Sn$_2$SiGeO$_8$ (P1), (010) biaxial strain, ε = +1.6% by PBEsol -> longest Ge–neighbour distance in the first coordination sphere 1.751 angstrom, out-of-plane strain normal to (010) -1.090 %
PdPt3SiGe3 (Pm), -0.5% biaxial strain in the (001) plane by r²SCAN -> longest Ge–neighbour distance in the first coordination sphere 2.998 angstrom, out-of-plane strain normal to (001) 0.554 %
Si$_6$C$_5$Ge (Cm), 8 GPa by PBE -> longest Ge–neighbour distance in the first coordination sphere 2.235 angstrom, relative volume variation -4.274 %
GeSiO$_4$ (Imm2), 2.5 GPa by r²SCAN -> longest Ge–neighbour distance in the first coordination sphere 1.734 angstrom, relative volume variation -6.283 %
Si2GeSn (Cm), -0.5% biaxial strain in the (001) plane by PBEsol -> longest Ge–neighbour distance in the first coordination sphere 2.643 angstrom, out-of-plane strain normal to (001) 0.204 %
Ti$_7$HfSi$_7$Ge (Pm), (001) biaxial strain, ε = +1.5% by r²SCAN -> longest Ge–neighbour distance in the first coordination sphere 2.841 angstrom, out-of-plane strain normal to (001) -0.768 %
SnSiGeAs$_4$ (P2), (001) biaxial strain, ε = -0.5% by PBE -> longest Ge–neighbour distance in the first coordination sphere 2.526 angstrom, out-of-plane strain normal to (001) 0.429 %
SnAuPtGe$_7$ (P1) by PBEsol -> longest Ge–neighbour distance in the first coordination sphere 3.386 angstrom
Ge$_4$SSe$_3$ (Pm), (001) biaxial strain, ε = -2% by rev-vdW-DF2 -> longest Ge–neighbour distance in the first coordination sphere 2.611 angstrom, out-of-plane strain normal to (001) 0.626 %
Ge$_2$BiSb$_3$Te$_8$ (Pm), (001) biaxial strain, ε = +1% by rev-vdW-DF2 -> longest Ge–neighbour distance in the first coordination sphere 2.889 angstrom, out-of-plane strain normal to (001) -1.083 %
NiPdGe$_2$ (Pmc2$_1$), (001) biaxial strain, ε = -4.5% by r²SCAN -> longest Ge–neighbour distance in the first coordination sphere 2.911 angstrom, out-of-plane strain normal to (001) 5.982 %
Ge$_3$Si$_3$N$_8$ (C2), under uniaxial strain of +0.8% in the [001] direction by PBEsol -> longest Ge–neighbour distance in the first coordination sphere 1.866 angstrom, mean lateral strain ε$_{lat}$ -0.286 %
Ge$_3$Si$_5$ (Cmm2) by PBE -> longest Ge–neighbour distance in the first coordination sphere 2.464 angstrom
Ge7Si (C2/m), -0.5% biaxial strain in the (001) plane by PBEsol -> longest Ge–neighbour distance in the first coordination sphere 2.462 angstrom, out-of-plane strain normal to (001) 0.252 %
SnSi$_3$Ge$_4$ (Cm), (100) biaxial strain, ε = -0.75% by r²SCAN -> longest Ge–neighbour distance in the first coordination sphere 2.592 angstrom, out-of-plane strain normal to (100) 0.225 %
SiGe (Pmma), under uniaxial strain of +1.2% in the [001] direction by PBE -> longest Ge–neighbour distance in the first coordination sphere 2.471 angstrom, mean lateral strain ε$_{lat}$ -0.301 %
Cu12Sn2SiGe (Fmm2), -2% biaxial strain in the (010) plane by PBE -> longest Ge–neighbour distance in the first coordination sphere 2.857 angstrom, out-of-plane strain normal to (010) 2.832 %
Pt3GeSi (Cmcm), -3% biaxial strain in the (001) plane by r²SCAN -> longest Ge–neighbour distance in the first coordination sphere 2.623 angstrom, out-of-plane strain normal to (001) 3.921 %
Sn$_5$Ge (F222), (001) biaxial strain, ε = -1% by PBEsol -> longest Ge–neighbour distance in the first coordination sphere 3.083 angstrom, out-of-plane strain normal to (001) 0.798 %
Na$_2$GeO$_3$ (sodium germanate) (Cmc2$_1$), (001) biaxial strain, ε = +3% by r²SCAN -> longest Ge–neighbour distance in the first coordination sphere 1.827 angstrom, out-of-plane strain normal to (001) -2.140 %
GeSi$_3$O$_8$ (C2/m), (001) biaxial strain, ε = +2.4% by PBEsol -> longest Ge–neighbour distance in the first coordination sphere 1.909 angstrom, out-of-plane strain normal to (001) -2.231 %
Si$_3$GeSn$_2$ (Imm2), under uniaxial strain of -0.8% in the [001] direction by r²SCAN -> longest Ge–neighbour distance in the first coordination sphere 2.602 angstrom
GeSi$_3$ (C2/m), 4 GPa by r²SCAN -> longest Ge–neighbour distance in the first coordination sphere 2.407 angstrom, relative volume variation -3.940 %
GeSi$_2$N$_4$ (Pm), (001) biaxial strain, ε = +1% by PBE -> longest Ge–neighbour distance in the first coordination sphere 1.875 angstrom, out-of-plane strain normal to (001) -0.722 %
VTiGe$_2$ (Pmmm), 3 GPa by PBEsol -> longest Ge–neighbour distance in the first coordination sphere 2.906 angstrom, relative volume variation -2.025 %
Ti$_4$Si$_3$Ge (P2/m), under uniaxial strain of +1.6% in the [001] direction by PBEsol -> longest Ge–neighbour distance in the first coordination sphere 2.979 angstrom, mean lateral strain ε$_{lat}$ -0.571 %
PtNi3Ge2Si2 (Pm), +1% uniaxial strain along [010] by PBEsol -> longest Ge–neighbour distance in the first coordination sphere 2.899 angstrom, mean lateral strain ε$_{lat}$ -0.403 %
Pt$_5$PdGe$_3$ (Amm2) by PBEsol -> longest Ge–neighbour distance in the first coordination sphere 2.736 angstrom
Pt3PdGeSi3 (Pm), -1.5% biaxial strain in the (100) plane by PBE -> longest Ge–neighbour distance in the first coordination sphere 2.930 angstrom, out-of-plane strain normal to (100) 1.597 %
MoGeSi (P2$_1$/m), under uniaxial strain of +1% in the [100] direction by PBE -> longest Ge–neighbour distance in the first coordination sphere 3.066 angstrom, mean lateral strain ε$_{lat}$ -0.223 %
MgGeO$_2$ (Amm2), 15 GPa by PBEsol -> longest Ge–neighbour distance in the first coordination sphere 2.111 angstrom, relative volume variation -11.71 %
SnGeSi4 (P-1), -1% uniaxial strain along [010] by PBEsol -> longest Ge–neighbour distance in the first coordination sphere 2.632 angstrom, mean lateral strain ε$_{lat}$ 0.228 %